DFT results

At the r2SCAN level, Sc₅TaIr₆ (Immm, no. 71) shows an ωp of 4.55 eV, an rms band velocity at the Fermi level of 6.48 ×10⁵ m/s, a resistivity–mean free path product (ρλ) of 16.1 ×10⁻¹⁶ Ω m², an ωp,min of 2.22 eV, a max. plasma freq. of 7.15 eV and a ρλ product along the best axis of 6.85 ×10⁻¹⁶ Ω m².

According to r2SCAN, Sr2Cu3ZnGa4 (P-4m2) has an ωp of 5.49 eV, an rms band velocity at the Fermi level of 7.03 ×10⁵ m/s, a resistivity–mean free path product (ρλ) of 11.9 ×10⁻¹⁶ Ω m², an ωp,min of 4.26 eV, a max. plasma freq. of 6.01 eV and a ρλ product along the best axis of 9.74 ×10⁻¹⁶ Ω m².

At the r2SCAN level, YBiRuO₆ (P3̄1c, no. 163) shows an ωp of 1.37 eV, an rms band velocity at the Fermi level of 2.05 ×10⁵ m/s, a resistivity–mean free path product (ρλ) of 68.6 ×10⁻¹⁶ Ω m², an ωp,min of 1.17 eV, a max. plasma freq. of 1.46 eV and a ρλ product along the best axis of 66.8 ×10⁻¹⁶ Ω m².

According to r2SCAN, CuGa₂S₄ (P4̄2m, no. 111) has an ωp of 2.04 eV, an rms band velocity at the Fermi level of 2.68 ×10⁵ m/s, a resistivity–mean free path product (ρλ) of 34.5 ×10⁻¹⁶ Ω m², an ωp,min of 0.91 eV, a max. plasma freq. of 2.42 eV and a ρλ product along the best axis of 24.9 ×10⁻¹⁶ Ω m².

According to r2SCAN, Ag2Au2Sn (P4/mbm) has an ωp of 6.25 eV, an rms band velocity at the Fermi level of 10.1 ×10⁵ m/s, a resistivity–mean free path product (ρλ) of 13.4 ×10⁻¹⁶ Ω m², an ωp,min of 6.10 eV, a max. plasma freq. of 6.33 eV and a ρλ product along the best axis of 13.3 ×10⁻¹⁶ Ω m².

According to r2SCAN, Pd2TiSb (P4/mmm) has an ωp of 3.43 eV, an rms band velocity at the Fermi level of 3.88 ×10⁵ m/s, a resistivity–mean free path product (ρλ) of 17.5 ×10⁻¹⁶ Ω m², an ωp,min of 3.03 eV, a max. plasma freq. of 4.12 eV and a ρλ product along the best axis of 13.5 ×10⁻¹⁶ Ω m².

At the r2SCAN level, AcRhSbO (P4/nmm, no. 129) shows an ωp of 3.25 eV, an rms band velocity at the Fermi level of 5.18 ×10⁵ m/s, a resistivity–mean free path product (ρλ) of 24.6 ×10⁻¹⁶ Ω m², an ωp,min of 0.27 eV, a max. plasma freq. of 3.98 eV and a ρλ product along the best axis of 16.4 ×10⁻¹⁶ Ω m².

According to r2SCAN, BaRuRhGe₂ (I4̄m2, no. 119) has an ωp of 3.49 eV, an rms band velocity at the Fermi level of 5.20 ×10⁵ m/s, a resistivity–mean free path product (ρλ) of 21.6 ×10⁻¹⁶ Ω m², an ωp,min of 3.00 eV, a max. plasma freq. of 4.30 eV and a ρλ product along the best axis of 13.9 ×10⁻¹⁶ Ω m².

At the r2SCAN level, YIr₄Ge₆ (I4̄2m, no. 121) shows an ωp of 2.87 eV, an rms band velocity at the Fermi level of 5.31 ×10⁵ m/s, a resistivity–mean free path product (ρλ) of 32.8 ×10⁻¹⁶ Ω m², an ωp,min of 0.87 eV, a max. plasma freq. of 3.47 eV and a ρλ product along the best axis of 22.7 ×10⁻¹⁶ Ω m².

According to r2SCAN, Sr₂Ag₃Al₄Sn (P4̄m2, no. 115) has an ωp of 4.83 eV, an rms band velocity at the Fermi level of 7.27 ×10⁵ m/s, a resistivity–mean free path product (ρλ) of 15.7 ×10⁻¹⁶ Ω m², an ωp,min of 3.74 eV, a max. plasma freq. of 5.29 eV and a ρλ product along the best axis of 13.1 ×10⁻¹⁶ Ω m².

At the r2SCAN level, MgZrRh₂ (Fm3̄m, no. 225) shows an ωp of 3.38 eV, an rms band velocity at the Fermi level of 5.28 ×10⁵ m/s and a resistivity–mean free path product (ρλ) of 24.8 ×10⁻¹⁶ Ω m².

At the r2SCAN level, La₃PdPt₃ (Imm2, no. 44) shows an ωp of 3.51 eV, an rms band velocity at the Fermi level of 4.23 ×10⁵ m/s, a resistivity–mean free path product (ρλ) of 18.4 ×10⁻¹⁶ Ω m², an ωp,min of 3.28 eV, a max. plasma freq. of 3.72 eV and a ρλ product along the best axis of 15.4 ×10⁻¹⁶ Ω m².

According to r2SCAN, Pb₄ZrSb₃O₁₃ (R3m, no. 160) has an ωp of 2.30 eV, an rms band velocity at the Fermi level of 4.69 ×10⁵ m/s, a resistivity–mean free path product (ρλ) of 45.7 ×10⁻¹⁶ Ω m², an ωp,min of 2.25 eV, a max. plasma freq. of 2.33 eV and a ρλ product along the best axis of 45.5 ×10⁻¹⁶ Ω m².

At the r2SCAN level, FeRh₂Pd (R3̄m, no. 166) shows an ωp of 6.04 eV, an rms band velocity at the Fermi level of 3.85 ×10⁵ m/s, a resistivity–mean free path product (ρλ) of 6.05 ×10⁻¹⁶ Ω m², an ωp,min of 4.08 eV, a max. plasma freq. of 6.82 eV and a ρλ product along the best axis of 4.92 ×10⁻¹⁶ Ω m².

According to r2SCAN, Fe2RhPt3 (Cmmm) has an ωp of 4.98 eV, an rms band velocity at the Fermi level of 4.17 ×10⁵ m/s, a resistivity–mean free path product (ρλ) of 10.5 ×10⁻¹⁶ Ω m², an ωp,min of 4.16 eV, a max. plasma freq. of 5.84 eV and a ρλ product along the best axis of 7.39 ×10⁻¹⁶ Ω m².

According to r2SCAN, Ba₅ZnIn₂ (Pbam, no. 55) has an ωp of 1.57 eV, an rms band velocity at the Fermi level of 2.63 ×10⁵ m/s, a resistivity–mean free path product (ρλ) of 56.5 ×10⁻¹⁶ Ω m², an ωp,min of 1.51 eV, a max. plasma freq. of 1.64 eV and a ρλ product along the best axis of 51.5 ×10⁻¹⁶ Ω m².